Computed values

Bi4As3Se (Pm)
functional: PBEsol
average volume per atom: 27.0 Å³ per atom

trigonal Sb₃Se₂S (P3̄m1, #164)
functional: vdW-DF-cx
average volume per atom: 26.3 Å³ per atom

rhombohedral BiAl(BO₃)₂ (R3̄, #148)
functional: r2SCAN0
average volume per atom: 10.0 Å³ per atom

orthorhombic Sr₃CrO₆ (Cmc2₁, #36)
functional: r2SCAN
average volume per atom: 17.2 Å³ per atom

rhombohedral CaLa₃Ir₈ (R3m, #160)
functional: r2SCAN
average volume per atom: 18.8 Å³ per atom

orthorhombic ZnAlON (Pmc2₁, #26)
functional: r2SCAN
average volume per atom: 11.0 Å³ per atom

orthorhombic AgZn₂BO₄ (Pmn2₁, #31)
functional: r2SCAN
average volume per atom: 10.5 Å³ per atom

rhombohedral Sb₂Te₂S (R3̄m, #166)
functional: HSE06+D3
average volume per atom: 27.6 Å³ per atom